Calculated properties

r2SCAN run on Al (Fm-3m), stretched along [100] with all other stress components relaxed to a constant 8 GPa hydrostatic pressure, stress and strain in excess of their hydrostatic values (remark: past the first instability in r2SCAN) finished: σ_true at 32.5% tensile strain = 23.1 GPa, σ_true at 35% tensile strain = 23.3 GPa, σ_true at 37.5% tensile strain = 23.3 GPa, σ_true at 40% tensile strain = 23.1 GPa, σ_true at 42.5% tensile strain = 22.7 GPa
r2SCAN with semicore states run on amorphous In-Ga-Zn oxide (In:Ga:Zn = 10:1:1), O atom (bonded to 3 In and 1 Ga at 1.95 to 2.22 Å), defect-free, quenched sample 3 (remark: such values missed their lab check; a learned potential made the glass) finished: ¹⁷O C_Q = -3.06 MHz
r2SCAN run on CuAu-I ordered InGaAs2, C dopant on an As site neighboring H at an interstitial site, (001) layers occupied alternately by In and Ga (in practice a mostly random solid solution), charge q = 0 (remark: such values missed their lab check, which had only other elements; one k-point can split like atoms by about 0.3 eV) finished: initial-state chemical shift of the gallium 2p binding energy for one atom 2.2 Å from the centre of the defect, referenced to the perfect lattice = -0.47 eV, initial-state In 3d core-level binding-energy shift relative to the perfect crystal, averaged over 2 atoms 2.4 Å from the defect center = -0.22 eV, initial-state chemical shift of the gallium 2p binding energy for one atom 2.9 Å from the centre of the defect, referenced to the perfect lattice = 0.56 eV
HSE06-D3(BJ)//r2SCAN+rVV10 run on Br/Si(001)-(2×1), Br-covered everywhere but the reaction site, reaction Si2H6(g) → Si2H5* + H* (dissociative adsorption) at the two atoms of one dimer (bare Si and bare Si), surface supercell of 2.36 nm² (remark: not checked against measurements) finished: adsorption energy prior to reaction, negative for binding = -0.79 eV, energy change on going from the separated reactants to the product = -2.58 eV
r2SCAN run on F on O's site in amorphous In-Ga oxide (In:Ga = 1:5), charge -1, as a fluoride ion, with two electrons trapped near it, with F bonded to Ga at 1.82 Å (remark: a learned potential made the glass) finished: highest harmonic vibrational frequency of the defect atoms (host fixed) = 495 1/cm, Bader partial charge on that fluorine = -0.80 e
r2SCAN + Boltzmann transport with a constant mean free path run on Sc3MgRu2 (P4/mmm), r2SCAN structure (remark: this method missed its lab check) finished: ordinary low-field Hall coefficient R_H for B ∥ a at 295 K (negative for electrons) = 4.29 ×10⁻¹⁰ m³/C, low-field ordinary Hall coeff. (295 K, B ∥ c, n-type negative) = 0.225 ×10⁻¹⁰ m³/C, direction-averaged initial slope dρ_H/dB of the ordinary Hall resistivity at 295 K (negative if electron-like) = 2.93 ×10⁻¹⁰ m³/C
r2SCAN with semicore states run on amorphous InGaZnO4 cooled from the melt at 270 K/ps, In atom (bonded to 6 O at 2.11 to 2.22 Å), no defects, quench #4 (remark: such values missed their lab check, which had only other elements; a learned potential made the glass) finished: C_Q (e²qQ/h) of ¹¹⁵In = 192 MHz
LAK on r2SCAN geometries run on non-crystalline In-Ga oxide of metal composition In:Ga = 3:1, In atom (neighbours O at 2.11, 2.14, 2.16 and 2.21 Å; nearest metal In at 2.90 Å; 2.14 Å from the defect) with the most spin in its sphere at an O vacancy holding one H (charge 0; as H on metal; the missing O was bonded to 2 In and 1 Ga; nearest metals In at 2.0 Å, In at 2.1 Å, In at 3.4 Å, In at 3.5 Å and In at 3.7 Å) (remark: not checked against measurements; a learned potential made the glass; the isotropic part lacks core polarization; this form is never the stable one in HSE06) finished: ¹¹⁵In isotropic hyperfine coupling constant = 2520 MHz, ¹¹⁵In A-tensor principal value (smallest by absolute value) = 2446 MHz, ¹¹⁵In hyperfine coupling tensor principal component (intermediate in magnitude) = 2449 MHz, ¹¹⁵In hyperfine coupling tensor principal component (largest in magnitude) = 2667 MHz
r2SCAN+rVV10 run on a-SiBCN containing 8 at.% H (Si28B24N54C8H10 cell), reaction B-N + NH3 → B-NH2 + H-N of one molecule with one B-N bond, at a 1.44 Å bond chosen as representative, where the B under attack is bound to 2 N and 1 C and the departing N to 2 B and 1 Si, that N having back bonds at 98° and 129° to the bond (remark: the glass is a bond-switching model; this glass's gap and easiest reactions may be those of defects) finished: ZPE correction to the energy of the reactant complex (relative to the isolated molecule and pristine glass) = 0.17 eV
PBE0-D3(BJ)/SMD//B3LYP-D4 run on the aqueous cleavage of the Ge-Si bond of Ge(SiH3)2(OH)-SiH3 (a cluster model of SiGe) by OH⁻, 3 further explicit waters, etchant at 1 mol/L, direct path with no adduct (remark: this method missed its lab check; no saddle was found, so a constrained structure stands in for it) finished: Gibbs free energy of the first transition state (Ge–O formation, Ge–Si cleavage and H transfer) relative to the separated reactants at 25 °C = 92.4 kJ/mol
PBEsol on rescaled r2SCAN geometries (VASP) run on AlSb (F-43m), Zr_Al at the (111) intrinsic stacking fault, charge q = +1, vs. the same site in the bulk on the polar fault's lower-energy side (remark: not checked against measurements; uncertain by about 0.005 eV from the potential step across the fault) finished: site energy ΔE in a hexagonal (h) stacking environment, 0.5 Å from the centre of the planar defect towards the cation-terminated face = -0.099 eV, site energy E_site in hexagonal (ABA) stacking at a distance of 3.1 Å from the central plane of the fault in the anion-face direction = -0.061 eV
r2SCAN+SOC run on L10 PdZn (P4/mmm), after r2SCAN structural relaxation finished: resistivity–mean free path product for transport along a, constant-λ approximation = 14.7 ×10⁻¹⁶ Ω m², ρ₀λ product along c (constant mean free path approximation) = 7.28 ×10⁻¹⁶ Ω m², resistivity × mean free path (constant MFP, based on direction-averaged conductivity) = 11.0 ×10⁻¹⁶ Ω m²
optB88-vdW//r2SCAN+rVV10 run on amorphous TiO2 with 4.1 OH per nm², reaction [C4H9O3P]H* + MoCl5 → [C4H9O3P]MoCl4* + HCl at a full inhibitor layer of butylphosphonic acid (bound by BuPO3H2 + OH* → PC4H10O3* + H2O; 3.4 per nm²), less one molecule per cell,, 1.46 nm² cell (remark: not checked against measurements; from a constrained structure, not a true saddle; one patch of a glass that a learned potential made; the products lie above the transition state; the reference layer relaxed to a lower form) finished: energy of the transition state with respect to the separated reactants = -0.73 eV
r2SCAN+rVV10 run on a free-standing (111) film of 5 cation layers cut from polar orthorhombic (Pca21) ZrO2, polar axis c, 1×2 cell, with 1 × (F⁻ added on the positive face and O replaced by F on the negative face) per 92 Å² cell (remark: not checked against measurements) finished: cation layer 1–2 spacing (numbering from the +P face) = 2.973 Å, cation layer 2–3 spacing (numbering from the +P face) = 2.971 Å, cation layer 3–4 spacing (numbering from the +P face) = 2.975 Å, cation layer 4–5 spacing (numbering from the +P face) = 2.960 Å
TASK on r2SCAN geometries run on boron-doped Si3Ge (P-4m2) with [B_Ge] = 1.5×10²¹ cm⁻³ (12.5% of that sublattice), long-range-ordered alloy, regularly spaced neutral dopants, constrained to the pristine r2SCAN cell, no SO coupling (remark: not checked against measurements) finished: ratio of doped to pristine band group velocity at the Fermi level, with supercell folding corrected for = 0.99, spectral weight of the unfolded band at the Fermi surface = 98 %, projection of the band onto B atoms at the Fermi surface = 3.2 %, projected weight of the undoped band on the atom to be replaced, at the Fermi surface = 4.3 %
ωB97M-V//ωB97X-D3(BJ) run on the gas-phase dissociative ionization e⁻ + NbO2Br → NbO2 + Br⁺ + 2 e⁻ (remark: not checked against measurements) finished: 0 K thermochemical limit for the reaction = 15.79 eV